Computed values

According to r2SCAN+U shifted to the HSE06 gap, Fe1 Li1 O6 Tb2 (R-3, no. 148) has a RI (long-wavelength limit) of 2.50, a high-frequency relative permittivity of 6.23, an index of refraction n for 589 nm light of 2.76, a birefringence in the long-wavelength limit of 0.019, an optical anisotropy Δn (589 nm) of 0.028 and a direct absorption onset at α = 1 μm⁻¹ of 2.73 eV.
At the DFT (r2SCAN) level, B4 Gd1 W1 (Pbam, no. 55) shows a band gap pressure coefficient of -6.2 meV/GPa, a calculated band gap volume deformation potential of 1.39 eV, a calculated direct band gap deformation potential ∂E<sub>g</sub>,dir/∂ln V of 0.16 eV, a slope of ln(magnetic moment) vs. ln(volume) of 0.03 and a bulk modulus (K) of 225 GPa.
According to r2SCAN+rVV10, TaW2Se2S4 (P3m1) has a bulk modulus (K) of 36.1 GPa.
At the r2SCAN+rVV10 level, Pu1 S6 Sb2 Tl3 (P-1, no. 2) shows a Sb–S nearest-neighbor distance of 2.53 angstrom, a Pu–S nearest-neighbor distance of 2.78 angstrom and a Tl–S nearest-neighbor distance of 3.09 angstrom.
According to DFT (r2SCAN), Ca3YAl8 (R3m) has an average Ca Bader charge of 1.26 e, an average Y Bader charge of 1.43 e and an average Al Bader charge of -0.65 e.
At the DFT (r2SCAN) level, C1 In1 Zr3 (Cmcm, no. 63) shows a g(E<sub>F</sub>) of 0.61 per eV per atom.
According to DFT (r2SCAN), Mg2Ag4Sn (Immm) has a volume per atom of 19.8 Å^3/atom.
At the r2SCAN+rVV10 level, La4CSe2S (P2/m) shows a Re ε<sub>r</sub> at 633 nm wavelength of 1.9 and an ε<sub>2</sub> at 633 nm of 4.1.
According to DFT (r2SCAN), Bi2 La3 Rh4 Sb2 (P-3m1, no. 164) has a σ<sub>abs</sub>/V for a small spherical nanoparticle in water at λ = 400–700 nm of 16 μm²/μm³ and a σ<sub>abs</sub>/V for a small spherical nanoparticle in water at λ = 700–1350 nm of 5.5 μm²/μm³.
According to r2SCAN+U, Mn2 O4 Tl1 (C2/c, no. 15) has a Tl-6s N(E<sub>F</sub>) per eV per Tl atom of 0.075, a Tl-6p N(E<sub>F</sub>) per eV per Tl atom of 0.017, a Mn-3d N(E<sub>F</sub>) per eV per Mn atom of 0.20 and an O-2p N(E<sub>F</sub>) per eV per O atom of 0.11.
At the r2SCAN+U level, Y2FeSbO7 (Imma) shows a C<sub>44</sub> of 93.4 GPa, a C<sub>55</sub> of 101 GPa and a C<sub>66</sub> of 112 GPa.
At the hybrid DFT (HSE06) level, Pd2 S3 Sr1 (P4<sub>1</sub>2<sub>1</sub>2, no. 92) shows a calculated band gap of 1.90 eV.